DFT results

wurtzite AlN (P63mc), Mo on Al's site, net spin 0 μB at charge +3 and 1 μB at charge +2 | DD-r2SCAN (remark: such values missed their lab check) | energy released on relaxing charge state +3 from the equilibrium geometry of charge state +2 to its own 0.82 eV | Huang–Rhys factor S for relaxation in charge state +3 from the geometry of charge state +2 11 | effective phonon energy ħΩ in charge state +3, along the +3/+2 configuration coordinate 64 meV | energy released on relaxing charge state +2 from the equilibrium geometry of charge state +3 to its own 0.82 eV | Huang–Rhys factor S for relaxation in charge state +2 from the geometry of charge state +3 12 | effective phonon energy ħΩ in charge state +2, along the +3/+2 configuration coordinate 62 meV
4H-SiC, V_C–S_C center, hk configuration on C sites, total magnetic moment 0 μ_B for q = +2 and 1 μ_B for q = +1 | DD-r2SCAN (remark: such values missed their lab check) | energy released on relaxing charge state +2 from the equilibrium geometry of charge state +1 to its own 0.67 eV | Huang–Rhys factor S for relaxation in charge state +2 from the geometry of charge state +1 22 | effective phonon energy ħΩ in charge state +2, along the +2/+1 configuration coordinate 27 meV | energy released on relaxing charge state +1 from the equilibrium geometry of charge state +2 to its own 0.78 eV | Huang–Rhys factor S for relaxation in charge state +1 from the geometry of charge state +2 22 | effective phonon energy ħΩ in charge state +1, along the +2/+1 configuration coordinate 32 meV